Calculations on cleavage through a sheet of Al on Mo sites in the (001) plane of MoSi2 (I4/mmm) (C11b structure, 2.44 Al per nm² or 1 per 4 primitive cells of the plane, neutral cell, cut between atomic planes 1.33 Å apart, with Si outermost on both sides) with r2SCAN+rVV10 on r2SCAN geometries (remark: not checked against measurements) yield a relaxed ΔW_sep per Al atom (bulk-to-surface E_seg, negative if embrittling) of -1.83 eV, a relative shift of the relaxed separation work from the pure-crystal value of -13.1 % and an ideal work of separation to form two relaxed surfaces of 4.76 J m-2.